First-principles data

We ran PBEsol ΔSCF on r2SCAN+rVV10 geometries on a C atom (in C4H8O; bonded to H, O and C, and to C of the surface) of reacted butanal (turned into C5H11O (with CH3 from the slab, on Si)) on α-cristobalite SiO2(101) with 2.4 OSiMe3 and 2.4 OH per nm² (coverage 0.61 per nm²) (remark: its lab check passed, but had no case like this; one of several forms of this termination; other products may be lower) and found that its C 1s core-electron binding energy (CEBE) from the adsorbate-free substrate's vacuum level on a scale anchored to one measured line is 291.08 eV.